Simulation summary

compound	space group	case	functional	remark	defect formation enthalpy ΔH_f [eV]
cubic PdAs2	Pa-3, No. 205	neutral interstitial Pd (Pd_i), arsenic-rich, 24 atoms/cell	PET-OMat-S (machine-learned potential)	-	2.54
monoclinic TaNbP4	Cm, No. 8	neutral Nb-on-Ta antisite (NbTa), 36-atom simulation cell, with respect to the elemental phases	AM05	doubtful: it includes the strain energy of another functional's geometry	-0.08
tetragonal YScInN3	I4mm, No. 107	neutral Sc vacancy defect (VSc), 30-atom simulation cell, with respect to the elemental phases	vdW-DF-cx	doubtful: it includes the strain energy of another functional's geometry	9.24
cubic HfTiW4	F-43m, No. 216	neutral Ti vacancy defect (VTi), 24-atom simulation cell, with respect to the elemental phases	AM05	doubtful: it includes the strain energy of another functional's geometry	6.17
Ge3N4	I-43d	neutral F interstitial, 28-atom cell, from the pure elements	SevenNet-l3i5 (machine-learned potential)	-	1.03
rhombohedral In4P3As	R3m, No. 160	neutral As-on-In antisite (AsIn) (site 2 of 4), +1% equibiaxial strain in (0001) ∥ cubic {111}, supercell size: 32 atoms, pure elemental reservoirs	PET-OMat-S (machine-learned potential)	-	1.61
IrCoCuAl3	P4mm	neutral Cu vacancy, 24-atom cell, from the pure elements	PBEsol	-	0.56
rhombohedral Ta3CN2	R32, No. 155	neutral C vacancy defect (VC), 24-atom simulation cell, with respect to the elemental phases	PBEsol	-	2.13